Simulation summary

## rutile TiO2 with 1 Sn for Ti in 8 formula units, (001) film at -2% biaxial strain, space group Immm
LDA results
remark: not checked against measurements; functionals give different space groups
strain energy with respect to the stress-free structure: 30.0 meV per formula unit
average in-plane stress (tensile positive): -8.1 GPa

## zinc-blende SiGe (space group F-43m), interstitial F, an ordered alloy, in its lowest form at each charge
r2SCAN results
remark: not checked against measurements
relaxation volume of the defect with charge -1, electron chemical potential at the VBM: 6.4 Å^3
V_rel (q = -1, EF = CBM): 9.2 Å^3
slope of defect formation energy vs. (001) biaxial tensile strain, charge state -1, Fermi level at VBM: -44 meV/%
lowest slope of formation energy vs. tensile strain among defect orientations, uniaxial stress along [110], charge -1, Fermi level at the valence band maximum: -30 meV/%
max. dE_f/dε over orientations (uniaxial stress ∥ [110], tensile ε > 0, q = -1, EF = E_VBM): -12 meV/%

## GaInZnO₄ (space group R3m, No. 160), interstitial Fe (Feᵢ)
HSE06 results
remark: this charge state isn't settled
d_min(Fe–O), q = +2: 2.00 angstrom

## H atom transfer from adsorbed CH₂CNH to the Al-terminated RuAl(100) surface, leaving CH₂CN*
r2SCAN+rVV10//rev-vdW-DF2 results
remark: not checked against measurements
surface reaction energy ΔE, each adsorbate in its own cell: 0.16 eV

## B20 CoSi(001)/TiN(111) CSL heterointerface (N-terminated TiN) with interstitial O, one solute per 1.15 nm² of interface, lattice-matched at 6:15 surface cells with a 0° twist, mismatch strain of 1.5% and -2.4% taken up by TiN
PBEsol results
remark: not checked against measurements; an idealized interface, with no sites tried inside the TiN; the interface was relaxed in a higher electronic state
segregation energy of the most favorable segregation site, with respect to an interstitial site in bulk CoSi (negative for binding): -2.96 eV

## free-standing (101)-oriented anatase TiO₂ film (I41/amd, 4 cation layers thick), 2×1 slab, coverage of 2 HCl per 39 Å² on each face
LDA on r2SCAN+rVV10 geometries results
remark: not checked against measurements; sensitive to the arrangement of H
vacuum-level difference ΔE_vac between the two sides (absolute value): 0.00 eV

## Ta(NtBu)(NEt2)3 adsorbed on hydroxylated monoclinic HfO2(-111), with 2.3 terminal OH and 2.3 bridging OH per nm², molecular adsorbate, areal density 0.57 nm⁻²
HSE06-D3//r2SCAN+rVV10 results
remark: not checked against measurements; at best metastable, as a reacted form is lower in r2SCAN+rVV10
adsorption energy E_ads (negative = exothermic): -1.81 eV

## gas-phase reaction SiCl(CH3)3 + Si(OH)3(Si(OH)3) → Si(CH3)3(Si(OH)3) + SiCl(OH)3, second reactant: a molecular model of an oxygen vacancy, which is an Si-Si bond; surface modeled: silica
PW6B95-D3(BJ)//ωB97X-D3(BJ) results
remark: not checked against measurements
H(products) − H(reactants) at 298 K: 9.3 kJ mol⁻¹

## P in place of one Si atom in the top plane of the Si-terminated C49-TiSi2(021) surface, axes a < c < b
r2SCAN+rVV10 on rescaled rev-vdW-DF2 geometries results
remark: the same calculation in rev-vdW-DF2 missed its lab check on pure metals; the real surface would probably be partly covered by its own adatoms
E_subst for P replacing Si, with μ(P) = E(PH₃, gas) − (3/2)E(H₂, gas) and μ(Si) = E(solid Si) per atom: -1.33 eV
seg. energy (ref. like site at depth 5.4 Å, negative favors this site): -0.88 eV

## adsorbate-free Ta (110) facet, O atom (in OH; bonded to H, and to 3 Ta of the surface) of reacted H2O (split into OH (on Ta) and H (on Ta)), coverage 0.81 × 10¹⁴ cm⁻²
RPBE ΔSCF on r2SCAN+rVV10 geometries results
remark: other products may be lower
Fermi-referenced O 1s XPS binding energy calibrated to a single measured peak: 532.71 eV

## cubic Y2O3 (space group Ia-3), N on O's site, charge +3, spin 1, about C1 symmetry
DD-PBE0 on HSE06 geometries results
remark: such values missed their lab check; this charge is never the stable one; not corrected for spin contamination
ZFS parameter D (spin-spin only): 37237 MHz
unsigned ZFS E value (electron spin dipolar term only): 247 MHz

## phosphosilicate glass with one P to eight Si (modelled as Si32P4O74), reaction Si-O + HBr → Si-Br + H-O of one molecule with one Si-O bond, at one 1.61 Å bond picked as typical, with the attacked Si bonded to 4 O, and the leaving O to 2 Si at an angle of 162° to the bond
transition-state theory on r2SCAN+rVV10 results
remark: not checked against measurements; the glass is a bond-switching model; the attacked bond doesn't fully break; no tunnelling or back reaction
log10 of the attempt frequency in s⁻¹ at 25 °C, including the zero-point energy factor: 11.0
intrinsic rate constant at 400 °C with the molecule in place at the bond (log10 of the value in s⁻¹): -4.0
common logarithm of the rate per bond in s⁻¹ at sorption equilibrium with 1 bar of gas at 400 °C: -8.6
log10 of the attempt frequency in s⁻¹ at 400 °C, including the zero-point energy factor: 11.7
intrinsic rate constant at 900 °C with the molecule in place at the bond (log10 of the value in s⁻¹): 2.9
common logarithm of the rate per bond in s⁻¹ at sorption equilibrium with 1 bar of gas at 900 °C: -2.5

## amorphous In-Ga oxide (In:Ga = 1:5), Ga atom (bonded to 5 O; 2.54 Å from the defect) at interstitial H (charge +1; as a hydroxyl; nearest metals Ga at 2.5 Å, Ga at 2.5 Å, Ga at 2.7 Å, Ga at 2.8 Å and Ga at 3.1 Å)
r2SCAN results
remark: not checked against measurements; a learned potential made the glass; without the cell's charged background, about 0.2 eV higher per unit of positive charge; with the core hole its sign may differ
Ga 1s binding energy shift without final-state effects, relative to the Ga average in the defect-free film: 0.01 eV
initial-state contribution to the Ga 1s binding energy shift, referenced to the same atom with no defect present: 0.37 eV

## initially bare Al(110), after adsorbing 1.1 Br per nm², reaction 1/2 Br2(g) → Br(surface), 0.90 nm² cell
RPBE//r2SCAN+rVV10 results
remark: r2SCAN+rVV10 missed its lab check
mean ΔE_rxn from zero up to this coverage: -1.80 eV

## TiN (space group Fm-3m, No. 225), freestanding 0.21-nm-thick (100)-oriented thin film, 1 monolayer
r2SCAN results
remark: not checked against measurements; magnetic here, unlike the bulk, perhaps spuriously
energy ΔE above the bulk crystalline phase (T = 0 K): 1.044 eV atom⁻¹
excess energy normalized by the nominal surface area at 0 K: 1.86 J/m²

## IrSi (space group Pnma, No. 62), C at a vacancy trap on the Ir sublattice, C neighbouring 3 Si and 1 Ir, vacancy creation included, C from CH₄ precursor giving off H₂, Ir removed to its elemental phase
RPBE on rescaled r2SCAN geometries results
remark: not checked against measurements
solution energy without ZPE correction: 5.03 eV
impurity solution energy after r2SCAN zero-point correction: 4.50 eV

## tetragonal Mo₂B (space group I4/mcm, No. 140), relaxed using the r2SCAN functional
LAK results
remark: the lattice has imaginary phonons at 295 K in one or more functionals
areal ballistic conductance for transport normal to the (001) plane: 0.994 ×10¹⁵ S/m²
areal ballistic conductance for transport normal to the (100) plane: 0.847 ×10¹⁵ S/m²
areal ballistic conductance for transport normal to the (110) plane: 0.892 ×10¹⁵ S/m²
areal ballistic conductance for transport normal to the (101) plane: 0.948 ×10¹⁵ S/m²
areal ballistic conductance for transport normal to the (111) plane: 0.945 ×10¹⁵ S/m²

## TaNF₄* → TaNF₃* + F* on the N-terminated ε-TaN(10-11) surface
harmonic transition-state theory on rev-vdW-DF2 results
remark: this method missed its lab check on barriers
log10(kf/s⁻¹) at 200 °C: 10.2
log10(kf/s⁻¹) at 300 °C: 10.6
log10(kf/s⁻¹) at 400 °C: 11.0
log10 kb (s⁻¹ per site, unit coverages) at 300 °C: 0.9

## the second intermediate in the aqueous cleavage of the Si-O bond of Si-OH at a corner of the cage Si4O6, whose other corners bear H (a cluster model of SiO2) by HF, 3 further explicit waters, etchant at 1 mol/L, associative path; at this point: adduct
B3LYP-D4/C-PCM results
distance between the central Si and the leaving O: 1.847 angstrom
interatomic distance between Si and F in the new bond: 1.627 angstrom
entering group–reaction centre–leaving group bond angle: 84 °

## amorphous In-Ga-Zn oxide (In:Ga:Zn = 2:1:3), O atom (bonded to 2 In and 2 Zn; 2.75 Å from the defect) at an O vacancy (charge +2; the missing O was bonded to 2 In and 1 Zn; nearest metals Zn at 2.1 Å, In at 2.2 Å, In at 2.3 Å, In at 3.3 Å and Zn at 3.5 Å)
LAK on r2SCAN geometries results
remark: such values missed their lab check; a learned potential made the glass
¹⁷O C_Q: -1.41 MHz

## gaseous Ti(OEt)3⁻, singlet, anion of: triethoxotitanium
B2GP-PLYP-D3(BJ)//ωB97X-D3(BJ) results
E(triplet) − E(singlet): 0.31 eV

## Si_3≡Si• near SiO₂ on Si₀.₇₅Ge₀.₂₅(001) strained to the Si lattice, 0.8 Å into the Si0.75Ge0.25 from interface 2, total charge 0, reaction: Si• + HCl → Si-Cl + H
r2SCAN+rVV10 results
remark: one path at one site in one model; the released atom ends up bonded, not free; not checked against measurements
energy of the reaction-path starting point relative to the neutral dangling bond and HCl at infinite separation: 0.78 eV
saddle-point energy relative to the neutral dangling bond and HCl at infinite separation: 1.14 eV
EFS relative to neutral DB + HCl(g): -0.04 eV
reaction energy for infinitely separated reactants and products: 0.93 eV

## cyclo[CH₂CH₂CHCHCH]* → CpH* + H* on Co(0001)
optB88-vdW//rev-vdW-DF2 results
remark: not checked against measurements
surface reaction energy ΔE, each adsorbate in its own cell: -0.28 eV

## acetic acid adsorbed on α-cristobalite SiO2(101) with 4.9 F per nm², coverage 0.61 per nm², intact
RPA@PBEsol//r2SCAN+rVV10 results
remark: not checked against measurements
adsorption energy E_ads (negative = exothermic): -0.41 eV

## Sn-alloyed polar Pca2₁ ZrO₂ with Sn on 6.25% of cation sites, zero pressure, one Zr₃₀Sn₂O₆₄ SQS
r2SCAN+rVV10 results
Z*(Sn), mean: 4.61 e
Z*(Zr), mean: 5.36 e
Z*(O), mean: -2.66 e

## bare m-WO₃(001) surface, ordered monolayer of the phosphonic acid C6H7O3P (R-PO(OH)2 → RPO3H* + H*, R = phenyl, H* on a surface anion), Γ = 1.84 molecules nm⁻², 1/cell
rev-vdW-DF2 results
remark: this kind of calculation missed its lab check; such changes were mostly too negative; protons moved, so the layer isn't quite the equation's product
WF shift vs. uncoated substrate (flat-band vacuum-level step): -1.24 eV

## the gas-phase oxidative addition Rh(Me-amd)(CO)2 + SiH4 → RhH(Me-amd)(SiH3)(CO)2, Me-amd: N,N'-dimethylacetamidinate
ωB97M-V//ωB97X-D3(BJ) results
remark: this method missed its lab check on transition metals' reaction enthalpies
H(products) − H(reactants) at 298 K: -14.3 kJ mol⁻¹
reaction Gibbs energy ΔrG at 100 °C and 1 bar: 36.8 kJ mol⁻¹
reaction Gibbs energy ΔrG at 200 °C and 1 bar: 50.9 kJ mol⁻¹
reaction Gibbs energy ΔrG at 300 °C and 1 bar: 64.8 kJ mol⁻¹
reaction Gibbs energy ΔrG at 400 °C and 1 bar: 78.6 kJ mol⁻¹

## bare AlN(10-10) surface, reaction NH3(g) → NH2* + H* (dissociative adsorption; NH2 goes to the Al atom and H to the N atom) at two top atoms that surface each other across a trough (bare Al and bare N), 1.23 nm² slab cell
transition-state theory on ωB97M-V//r2SCAN+rVV10 results
remark: r2SCAN+rVV10 missed its lab check on barriers
log10 k_ads→TS (k in s⁻¹) at 1100 °C: 12.5
log10 k_ads→TS (k in s⁻¹) at 1350 °C: 12.6

## zircon-type HfSiO₄, vacancy–vacancy defect pair (Va_O–Va_O), charge -3, spin 1/2, about C1 symmetry, nucleus: O with 1 Si at 1.63 Å and 2 Hf at 2.11 to 2.19 Å, 2.19 Å from the atom with the most spin
HSE06 results
principal component of A(¹⁷O) with the smallest absolute value: -1.99 MHz
intermediate-magnitude principal value of the ¹⁷O hyperfine tensor: -3.43 MHz
¹⁷O A-tensor eigenvalue of largest magnitude: -8.59 MHz
A_iso^core(¹⁷O): 0.05 MHz

## P42/nmc tetragonal Hf₀.₅Zr₀.₅O₂ containing 6.25% aluminum and 6.25% tantalum on the metal sites, zero pressure, one Hf₁₄Zr₁₄Al₂Ta₂O₆₄ SQS
HSE06 on r2SCAN+rVV10 geometries results
remark: not checked against measurements; the tetragonal cell is distorted, and is tetragonal only on average
theoretical band gap (counting any defect levels): 5.44 eV

## La-substituted wurtzite GaN (4.17% cation-site substitution), zero pressure, one Ga₄₆La₂N₄₈ SQS
LDA results
remark: not checked against measurements
c-axis longitudinal speed of sound under open-circuit conditions: 7.74 km/s

## the aqueous conversion of [Y(C3H2O4)(H2O)5]⁺ (capped trigonal prismatic, singlet, ligand bound by 2 carboxyl O) to [Y(C3H2O4)(H2O)8]⁺ (tricapped trigonal prismatic, singlet, ligand bound by 1 carboxyl O), balanced by liquid water; ligand, in any protonation state: malonate
LC-ωPBE-D3(BJ)/SMD//B3LYP-D4 with no outer waters results
remark: not checked against measurements
standard Gibbs energy change (ΔG°, 25 °C): 46.9 kJ mol⁻¹